First-principles data

crystal	symmetry	case	functional	remark	nearest-neighbour Au–O distance, charge state -3 [Å]	nearest-neighbour Au–O distance, charge state -5 [Å]
ordered Hf₀.₅Zr₀.₅O₂	Cmmm, No. 65	Au interstitial (Auᵢ)	r2SCAN	this charge state isn't settled	2.35	2.44